DFT results

| formula | case | method | widening of the pore, nearest-O in-plane shift away from the guest, averaged [angstrom] | widening of the pore, nearest-Si in-plane shift away from the guest, averaged [angstrom] |
|---|---|---|---|---|
| one O2 molecule on a defect-free, unsupported hexagonal SiO2 bilayer membrane | at the in-pore minimum | r2SCAN+rVV10 | 0.01 | 0.00 |